Computed values

[r²SCAN+rVV10] polar orthorhombic (Pca21) HfO2 with Ba on 3.12% of the cation sites and W on 3.12% of the cation sites, stress-free, one quasi-random Hf30BaWO64 cell: average Born effective charge of Ba = 2.94 e, average Born effective charge of Hf = 5.22 e, average Born effective charge of W = 6.64 e, average Born effective charge of O = -2.60 e